Computed values

1. amorphous 91.9HfO$_{2}$–4.3Nb$_{2}$O$_{5}$–3.8Ta$_{2}$O$_{5}$ (mol%): r²SCAN with HSE06's shift (remark: a learned potential made the glass) computed Tauc gap 4.58 eV, RI at 633 nm 2.120
2. amorphous 40HfO$_{2}$–60TeO$_{2}$ (mol%): r²SCAN with HSE06's shift (remark: a learned potential made the glass) computed Tauc gap 3.74 eV, RI at 633 nm 2.092
3. amorphous 38.9HfO$_{2}$–32.2ZrO$_{2}$–11.1Al$_{2}$O$_{3}$–17.8SiO$_{2}$ (mol%): r²SCAN with HSE06's shift (remark: a learned potential made the glass) computed Tauc gap 5.46 eV, RI at 633 nm 1.973
4. amorphous 86.6SiO$_{2}$–10.3MgO–3.1P$_{2}$O$_{5}$ (mol%): r²SCAN with HSE06's shift (remark: a learned potential made the glass) computed Tauc gap 7.13 eV, RI at 633 nm 1.479
5. amorphous 47.9B$_{2}$O$_{3}$–20.2P$_{2}$O$_{5}$–31.9CaO (mol%): r²SCAN with HSE06's shift (remark: a learned potential made the glass) computed Tauc gap 7.50 eV, RI at 633 nm 1.560
6. amorphous 38HfO$_{2}$–37BaO–25ZrO$_{2}$ (mol%): r²SCAN with HSE06's shift (remark: a learned potential made the glass) computed Tauc gap 5.28 eV, RI at 633 nm 1.963
7. amorphous Al53Si39B8 oxynitride with 34% N: r²SCAN with HSE06's shift (remark: a learned potential made the glass) computed Tauc gap 5.34 eV, RI at 633 nm 1.758
8. amorphous 83SiO$_{2}$–8.8P$_{2}$O$_{5}$–8.2Al$_{2}$O$_{3}$ (mol%): r²SCAN with HSE06's shift (remark: a learned potential made the glass) computed Tauc gap 7.32 eV, RI at 633 nm 1.497